Computed values

compound  case  method  remark  electric quadrupole coupling constant C_Q of the O-17 nucleus [MHz]
low-density amorphous structure of InGaZnO4 at 5.53 grams per cubic centimetre  O atom (bonded to 1 In, 1 Ga and 2 Zn; 2.67 Å from the defect) at an O vacancy holding one H (charge +1; as H on metal; the missing O was bonded to 3 In and 1 Zn; nearest metals In at 1.8 Å, In at 2.5 Å, In at 2.8 Å, In at 2.9 Å and Zn at 3.0 Å)  HSE06 on r2SCAN geometries  such values missed their lab check; a learned potential made the glass  3.69